Simulation summary

DFT (r2SCAN) predicts that CaHf2P3 (calcium hafnium phosphide) (space group P63/mmc, hexagonal) has a formation energy from the elements of -1.43 eV atom⁻¹.
r2SCAN+rVV10 predicts that Na1 O8 S2 Sc1 (space group C2/m, monoclinic) has a formation energy from the elements of -2.21 eV atom⁻¹.
r2SCANh predicts that Li16 Pt1 S32 Tl15 Zn16 (space group P1, triclinic) has a formation energy from the elements of -0.94 eV atom⁻¹.
r2SCAN+rVV10 gives Ag1 Sb1 Te1 (space group Pnma, orthorhombic) a formation energy from the elements of -0.01 eV atom⁻¹.
DFT (r2SCAN) gives Bi2 K1 Na1 O12 Ti4 (space group Amm2, orthorhombic) a formation energy from the elements of -2.66 eV atom⁻¹.
HSE06+D3 predicts that AgIn3As2Te2 (space group P-4m2) has a formation energy from the elements of -0.28 eV atom⁻¹.
r2SCAN+U gives BaV13O18 (space group P1) a formation energy from the elements of -2.48 eV atom⁻¹.
DFT (r2SCAN) predicts that Li3Cr2VO6 (space group C2/m) has a formation energy from the elements of -2.47 eV atom⁻¹.